Simulation summary

## antipolar Pbca phase of ZrO2 with 9.38% Ge substitution on the cation sublattice, zero external stress, random alloy modelled by one Zr29Ge3O64 SQS
PBEsol results
remark: not checked against measurements; the polar phase is strongly distorted
energy relative to the polar o-phase (Pca2_1): 39.0 meV per formula unit

## Ce-doped monoclinic ZrO2 (P21/c, 12.5% of cation sites) with the dopants successively filling adjacent cation planes perpendicular to the a axis of the polar phase, supercell of Zr28Ce4O64, σij = 0 for all components
PBEsol results
remark: not checked against measurements
energy relative to the polar o-phase (Pca2_1): -35.1 meV per formula unit

## antipolar Pbca phase of HfO2 with 12.5% Ti substitution on the cation sublattice, zero external stress, random alloy modelled by one Hf28Ti4O64 SQS
r2SCAN results
remark: not checked against measurements
energy relative to the polar o-phase (Pca2_1): -9.6 meV per formula unit

## vanadium- and nitrogen-doped tetragonal HfO2 (space group P42/nmc) with V on 3.12% of the cation sites and N on 1.56% of the anion sites, zero external stress, random alloy modelled by one Hf31VO63N SQS
LDA results
remark: the same calculation in r2SCAN+rVV10 missed its lab check; the tetragonal cell is distorted, and is tetragonal only on average
energy relative to the polar o-phase (Pca2_1): 53.7 meV per formula unit

## aluminum and tantalum co-doped Hf0.5Zr0.5O2, monoclinic P21/c polymorph, 3.12% and 3.12% of cation sites respectively, zero external stress, random alloy modelled by one Hf15Zr15AlTaO64 SQS
r2SCAN+rVV10 results
remark: not checked against measurements
energy relative to the polar o-phase (Pca2_1): -40.8 meV per formula unit

## tetragonal (P42/nmc) HfO2 co-doped with Y on 12.5% and Ge on 6.25% of the cation sites, with compensating vacancies on 3.12% of the O sites, zero external stress, random alloy modelled by one Hf26Y4Ge2O62 SQS
LDA results
remark: the same calculation in r2SCAN+rVV10 missed its lab check; the tetragonal cell is distorted, and is tetragonal only on average
energy relative to the polar o-phase (Pca2_1): -44.7 meV per formula unit

## tetragonal (P42/nmc) phase of HfO2 doped with Mg on 9.38% of cation sites, with 4.69% of the O sites vacant for charge compensation, zero external stress, random alloy modelled by one Hf29Mg3O61 SQS
LDA results
remark: the same calculation in r2SCAN+rVV10 missed its lab check; the tetragonal cell is distorted, and is tetragonal only on average; nearer to cubic than to tetragonal
energy relative to the polar o-phase (Pca2_1): -32.2 meV per formula unit

## P21/c HfO2 co-doped with 6.25% Ta on the cation sublattice and 3.12% N on the anion sublattice, zero external stress, random alloy modelled by one Hf30Ta2O62N2 SQS
r2SCAN+rVV10 results
remark: not checked against measurements
energy relative to the polar o-phase (Pca2_1): -52.9 meV per formula unit

## Hf0.5Zr0.5O2:Al,Si (antipolar Pbca, Al = 6.25% of cations, Si = 3.12% of cations, compensating V_O = 1.56% of O sites), zero external stress, random alloy modelled by one Zr15Hf14Al2SiO63 SQS
LDA results
remark: not checked against measurements; the polar phase is strongly distorted
energy relative to the polar o-phase (Pca2_1): 12.4 meV per formula unit

## antipolar orthorhombic (Pbca) Hf0.5Zr0.5O2 with Al on 12.5% of the cation sites, Ce on 6.25% of the cation sites and compensating vacancies on 3.12% of the O sites, stress-free, one quasi-random Hf13Zr13Al4Ce2O62 cell
LDA results
remark: not checked against measurements
energy relative to the polar o-phase (Pca2_1): -3.7 meV per formula unit

## tetragonal (P42/nmc) phase of HfO2 doped with Lu on 12.5% of cation sites, with 3.12% of the O sites vacant for charge compensation, zero external stress, random alloy modelled by one Hf28Lu4O62 SQS
HSE06 on r2SCAN+rVV10 geometries results
remark: the same calculation in r2SCAN+rVV10 missed its lab check
energy relative to the polar o-phase (Pca2_1): 4.4 meV per formula unit

## tetragonal (P42/nmc) HfO2 with Al on 18.8% of the cation sites and compensating vacancies on 4.69% of the O sites, stress-free, one quasi-random Hf26Al6O61 cell
LDA results
remark: the same calculation in r2SCAN+rVV10 missed its lab check; the polar phase is strongly distorted; the tetragonal cell is distorted, and is tetragonal only on average
energy relative to the polar o-phase (Pca2_1): -78.5 meV per formula unit

## Ge:ZrO2, tetragonal P42/nmc, 3.12% cation-site substitution with 3.12% O-site vacancies that are not charge-compensated, zero external stress, random alloy modelled by one Zr31GeO62 SQS
r2SCAN+rVV10 results
remark: this method missed its lab check
energy relative to the polar o-phase (Pca2_1): 4.5 meV per formula unit

## La/Nb co-doped tetragonal Hf0.5Zr0.5O2 (P42/nmc) with 12.5% La and 12.5% Nb on the cation sites, zero external stress, random alloy modelled by one Hf12Zr12La4Nb4O64 SQS
LDA results
remark: the same calculation in r2SCAN+rVV10 missed its lab check
energy relative to the polar o-phase (Pca2_1): -41.0 meV per formula unit

## tetragonal (P42/nmc) ZrO2 co-doped with Al on 12.5% and Ti on 6.25% of the cation sites, with compensating vacancies on 3.12% of the O sites, zero external stress, random alloy modelled by one Zr26Al4Ti2O62 SQS
r2SCAN+rVV10 results
remark: this method missed its lab check
energy relative to the polar o-phase (Pca2_1): -49.8 meV per formula unit

## monoclinic (P21/c) HfO2 with Al on 3.12% of the cation sites, Sc on 3.12% of the cation sites and compensating vacancies on 1.56% of the O sites, stress-free, one quasi-random Hf30AlScO63 cell
PBEsol results
remark: not checked against measurements
energy relative to the polar o-phase (Pca2_1): -61.3 meV per formula unit

## monoclinic (P21/c) ZrO2 with Al on 3.12% of the cation sites, Y on 3.12% of the cation sites and compensating vacancies on 1.56% of the O sites, stress-free, one quasi-random Zr30AlYO63 cell
HSE06 on r2SCAN+rVV10 geometries results
remark: not checked against measurements
energy relative to the polar o-phase (Pca2_1): -54.1 meV per formula unit

## non-polar orthorhombic (Pbcn) HfO2 with Mo on 12.5% of the cation sites and compensating vacancies on 6.25% of the cation sites, stress-free, one quasi-random Hf26Mo4O64 cell
r2SCAN results
remark: not checked against measurements
energy relative to the polar o-phase (Pca2_1): -24.4 meV per formula unit

## antipolar Pbca-HfO2 with 18.8% of the host cations replaced by lanthanum and 4.69% of the oxygen sites left vacant to compensate, zero external stress, random alloy modelled by one Hf26La6O61 SQS
HSE06 on r2SCAN+rVV10 geometries results
remark: not checked against measurements; the polar phase is strongly distorted; the antipolar phase is strongly distorted
energy relative to the polar o-phase (Pca2_1): -22.9 meV per formula unit

## Lu,Ta co-doped antipolar orthorhombic Pbca Hf0.5Zr0.5O2 with 3.12% Lu and 3.12% Ta on the cation sites, zero external stress, random alloy modelled by one Hf15Zr15LuTaO64 SQS
HSE06 on r2SCAN+rVV10 geometries results
remark: not checked against measurements
energy relative to the polar o-phase (Pca2_1): -10.6 meV per formula unit

## Hf0.5Zr0.5O2:Al,Ga (antipolar Pbca, Al = 3.12% of cations, Ga = 3.12% of cations, compensating V_O = 1.56% of O sites), zero external stress, random alloy modelled by one Hf15Zr15AlGaO63 SQS
PBEsol results
remark: not checked against measurements
energy relative to the polar o-phase (Pca2_1): -3.3 meV per formula unit

## antipolar orthorhombic (Pbca) HfO2 with Al on 12.5% of the cation sites and compensating vacancies on 3.12% of the O sites, with the dopants filling adjacent cation planes in turn, normal to the polar phase's a axis, supercell of Hf28Al4O62, σij = 0 for all components
r2SCAN results
remark: not checked against measurements
energy relative to the polar o-phase (Pca2_1): 11.0 meV per formula unit

## tetragonal (P42/nmc) HfO2 co-doped with Al on 6.25% and Sc on 6.25% of the cation sites, with compensating vacancies on 3.12% of the O sites, zero external stress, random alloy modelled by one Hf28Al2Sc2O62 SQS
r2SCAN results
remark: the same calculation in r2SCAN+rVV10 missed its lab check; the tetragonal cell is distorted, and is tetragonal only on average
energy relative to the polar o-phase (Pca2_1): -20.9 meV per formula unit

## tetragonal (P42/nmc) HfO2 co-doped with La on 3.12% and Gd on 3.12% of the cation sites, with compensating vacancies on 1.56% of the O sites, zero external stress, random alloy modelled by one Hf30LaGdO63 SQS
HSE06 on r2SCAN+rVV10 geometries results
remark: the same calculation in r2SCAN+rVV10 missed its lab check; the tetragonal cell is distorted, and is tetragonal only on average
energy relative to the polar o-phase (Pca2_1): 16.5 meV per formula unit